Simulation summary

| Crystal | Space group | Case | Theory | Result |
|---|---|---|---|---|
| RhPd4Zn5 | #123 | uniaxial strain ε = +3% along [001] | DFT (r2SCAN) | lattice constant a 3.017 Å; lattice constant c 15.29 Å; density 10.21 g/cm³; mean distance to the nearest neighbour 2.611 Å; shortest distance from Rh to its first shell of neighbours 2.583 Å; longest distance from Rh to its first shell of neighbours 2.583 Å |
| Pb5TaSb3O15 | P3m1 | - | TPSSh | computed band gap 1.97 eV |
| A15 Mo3Al | #223 | under biaxial strain of +1.5% in the (111) plane | DFT (r2SCAN) | volume 15.4 Å³/atom |
| C10H8BrNO2S | #2 | - | HSE06+D3 | volume 12.0 Å³/atom |
| C6H14Cl4CoN2 | #14 | - | r2SCAN+rVV10 | net moment 0.11 μB/atom |
| MgHfPd2 | Cmmm | - | TM | density of states within about 0.2 eV of the Fermi level 0.538 states/eV per atom |
| ordered Hg0.25Zn0.75S0.25Te0.75 | #160 | under biaxial strain of +0.75% in the (0001) plane | DFT (r2SCAN) | volume 28.1 Å³/atom |
| Zr2AgNi3In2 | #115 | uniaxial strain ε = -1.5% along [001] | DFT (PBEsol) | volume 16.0 Å³/atom |